compound, space group, theory, result
Ti4TaNb, P-1, DFT-r2SCAN, nearest-neighbour bond length d(Ti–Nb) 2.67 Å; nearest-neighbour spacing d(Ti–Ti) 2.72 Å; nearest-neighbour bond length d(Ta–Nb) 2.74 Å; nearest-neighbour bond length d(Ti–Ta) 2.79 Å
Mg3PoO6, R-3, DFT-HSE06, calculated E_g (direct) 3.30 eV; calculated SOC-corrected band gap 3.20 eV; calculated minimum direct band gap with spin-orbit coupling 3.33 eV